DFT results

formula; case; theory; remark; Et − Ev (+2/+1), a-Al2O3 [eV]
V_O near the a-Al2O3/a-SiO2 interface; 0.5 Å into the amorphous SiO2 from interface 1, at a site bonded to 1 Al + 1 Si; r2SCAN; "one site in one model; a metastable level in HSE06; a lower state of another sort isn't counted; the same calculation in HSE06 missed its lab check"; 1.63